First-principles data

At the HSE06 ΔSCF on r²SCAN+rVV10 geometries level, a C atom (in C2H4O2; bonded to 2 O and C, and to Si of the surface) of reacted acetic acid (inserted into a surface Si-Si bond) on F-terminated Si(100)-(2×1) (one F per dimer atom) (coverage 0.85 per nm²) (remark: not checked against measurements; other products may be lower) shows a C 1s core-electron binding energy shift (ΔCEBE) relative to C bound to 2 O and C in an isolated AcOH molecule of -1.88 eV.
According to PBEsol ΔSCF on r²SCAN+rVV10 geometries, a C atom (in C6H15O3Si; bonded to 2 H, O and C; one of 3 alike) of the adsorbed product of the step O-H* + Si(OEt)4 → O-Si(OEt)3* + EtOH on hydroxylated monoclinic HfO2(-111), with 2.3 terminal OH and 2.3 bridging OH per nm² (coverage 0.76 per nm²) (remark: not checked against measurements; the product may have lower forms) has a core-level C 1s binding-energy shift (relative to C bonded to 2 H, O and C in gaseous Si(OEt)4) of -0.80 eV.